DFT results

When a-GeSbSe (atomic ratio Ge:Sb:Se = 18:42:40) is calculated with r²SCAN+rVV10 (remark: a learned potential made the glass), the gravimetric density is 5.382 g/cm3, the elastic modulus (E) is 28.386 GPa, the average number of nearest neighbors per atom is 2.870, the bond length averaged over all bonds is 2.653 Å and the formation energy per atom is -0.068 eV atom⁻¹.
We ran r²SCAN+rVV10 on a-AgSbTeS (atomic ratio Ag:Sb:Te:S = 11:33:17:39) (remark: a learned potential made the glass) and found that its static dielectric constant (electronic + ionic) is 29.4.
When a-SbTe (atomic ratio Sb:Te = 38:62) is calculated with r²SCAN with HSE06's shift (remark: a learned potential made the glass), the refractive index at 1550 nm is 5.216.
When a-Al–Hf–Sc–O–N (21.1 at.% Al, 16.4 at.% Hf, 4.6 at.% Sc, 30.7 at.% O and 27.2 at.% N) is calculated with r²SCAN+rVV10 (remark: a learned potential made the glass), the average Born dynamical charge of aluminum is 2.80 e, the average Born dynamical charge of hafnium is 4.48 e, the average Born dynamical charge of nitrogen is -2.84 e, the average Born dynamical charge of oxygen is -2.36 e and the average Born dynamical charge of scandium is 3.64 e.
We ran HSE06 on Ga on Al's site in amorphous Al3O3N (remark: this method failed its lab check in oxides; a learned potential made the glass; the carrier often lies away from the defect) and found that its standard deviation of the (+1/0) charge transition level above the VBM across sites is 0.38 eV.
When a-Si₁₉.₁Al₁₁B₃.₇Ba₂.₉O₆₃.₂ is calculated with r²SCAN+rVV10 (remark: a learned potential made the glass), the specific mass is 2.74 g/cm3.
When a-Si–La–O–N (26 at.% Si, 14 at.% La, 34.2 at.% O and 25.8 at.% N) is calculated with r²SCAN+rVV10 (remark: a learned potential made the glass), the electronic dielectric constant is 3.82 and the static dielectric constant (electronic + ionic) is 15.2.
We ran r²SCAN+rVV10 on a-Hf₂₁.₁Y₅.₆Zr₅.₆Mg₂.₈O₆₄.₈ (remark: a learned potential made the glass; this method failed its lab check; its conductivities tend to be low) and found that its Allen–Feldman thermal conductivity κAF at T = 600 K is 1.02 W m-1 K-1.
We ran r²SCAN+rVV10 on an amorphous solid of 6.2% H, 49.5% N, 44.3% Si by atoms, at 2.8 g/cm³ (remark: a learned potential made the glass) and found that its average Born dynamical charge of hydrogen is -0.45 e, its average Born dynamical charge of nitrogen is -2.59 e and its average Born dynamical charge of silicon is 2.94 e.
When a-GeAsTeSe (atomic ratio Ge:As:Te:Se = 39:7:30:24) is calculated with r²SCAN with HSE06's shift (remark: a learned potential made the glass), the refractive index at 1550 nm is 3.735.
We ran r²SCAN+rVV10 on a-In₁₉.₁Zn₁₂.₂Zr₉.₃O₅₉.₄ (remark: a learned potential made the glass; this method failed its lab check; its conductivities tend to be low) and found that its Allen–Feldman thermal conductivity κAF at T = 600 K is 0.961 W m-1 K-1.
When amorphous TiWB alloy (atomic ratio Ti:W:B = 63:23:14) is calculated with r2SCAN (remark: a learned potential made the glass; some cells are partly ordered; this method failed its lab check), the total thermal conductivity (300 K) is 4.75 W m-1 K-1, the electronic contribution to the thermal conductivity at 300 K is 4.14 W m-1 K-1 and the phonon thermal conductivity at 300 K is 0.61 W m-1 K-1.
We ran r²SCAN+rVV10 on a-Pb–O–Ga (27.3 at.% Pb, 54.5 at.% O and 18.2 at.% Ga) (remark: a learned potential made the glass) and found that its electronic dielectric constant is 4.55 and its static dielectric constant (electronic + ionic) is 17.5.
We ran r²SCAN+rVV10 on a-Si₂₁.₆P₆.₅Zr₄.₂O₆₇.₇ (remark: a learned potential made the glass) and found that its harmonic cV at 100 K is 0.250 kJ/(kg K), its harmonic cV at 150 K is 0.384 kJ/(kg K), its harmonic cV at 200 K is 0.496 kJ/(kg K), its harmonic cV at 250 K is 0.590 kJ/(kg K), its harmonic cV at 300 K is 0.668 kJ/(kg K) and its harmonic cV at 400 K is 0.786 kJ/(kg K).
We ran r²SCAN with HSE06's shift on a-Hf₃₁Ti₂.₃O₆₆.₇ (remark: a learned potential made the glass) and found that its calculated optical band gap (Tauc) is 4.573 eV and its refractive index at 633 nm is 2.109.
We ran HSE06 on a Si substitutional on Hf in a-La₂Hf₂O₇ (remark: this method failed its lab check; a learned potential made the glass) and found that its standard deviation of the (0/-2) charge transition level above the VBM across sites is 0.14 eV.
When amorphous FeTaB alloy (atomic ratio Fe:Ta:B = 56:20:24) is calculated with r2SCAN (remark: a learned potential made the glass; this method failed its lab check), the phonon thermal conductivity at 300 K is 0.57 W m-1 K-1.
When a-Si–La–B–O–N (34.1 at.% Si, 4.2 at.% La, 3.8 at.% B, 13.3 at.% O and 44.6 at.% N) is calculated with r²SCAN+rVV10 (remark: a learned potential made the glass), the electronic dielectric constant is 3.79 and the static dielectric constant (electronic + ionic) is 9.28.
When a-Si–Al–O–N (23.6 at.% Si, 16.4 at.% Al, 36.6 at.% O and 23.4 at.% N) is calculated with a learned potential, the specific mass is 2.790 g/cm3, the atomic number density ρ0 is 83.259 atoms/nm³ and the ⟨CN_cation⟩ is 4.114.
We ran r²SCAN+rVV10 on amorphous Ti30Ga29Ge21Si20 oxide (remark: a learned potential made the glass; this method failed its lab check; its conductivities tend to be low) and found that its Allen–Feldman thermal conductivity κAF at T = 600 K is 0.893 W m-1 K-1.
When a-Si₁₉.₈Al₁₆.₂O₆₄ is calculated with HSE06 (remark: a learned potential made the glass), the calculated electronic gap counting tail states is 5.799 eV.
When amorphous Si44N32C24 at 2.489 g/cm³ is calculated with r²SCAN+rVV10 (remark: a learned potential made the glass), the harmonic cV at 500 K is 1.01 kJ/(kg K) and the harmonic cV at 600 K is 1.07 kJ/(kg K).
We ran r²SCAN+rVV10 on a-GeTeSe (atomic ratio Ge:Te:Se = 31:6:63) (remark: a learned potential made the glass) and found that its average Born dynamical charge of germanium is 2.32 e, its average Born dynamical charge of selenium is -1.14 e and its average Born dynamical charge of tellurium is 0.04 e.
We ran r2SCAN on a Ba substitutional on Al in a-Al₂O₃ (site-averaged, EF at the VBM, referenced to bcc Ba and fcc Al) (remark: the same calculation in HSE06 failed its lab check; a learned potential made the glass) and found that its formation energy for q = 0 is 4.64 eV and its formation energy for q = -1 is 5.03 eV.